Simulation summary

Calculations on cubic Ga1 P1 (F-43m, No. 216) (pure shear stress on the (111) plane in the [11-2] direction) with DFT (r2SCAN) yield a normal strain ε_n across the shear plane at γ = 21% of 0.1 %, a normal strain ε_n across the shear plane at γ = 24.5% of 0.0 %, a normal strain ε_n across the shear plane at γ = 28% of -0.2 %, a normal strain ε_n across the shear plane at γ = 31.5% of -0.4 %, a normal strain ε_n across the shear plane at γ = 35% of -0.8 % and a normal strain ε_n across the shear plane at γ = 38.5% of -1.2 %.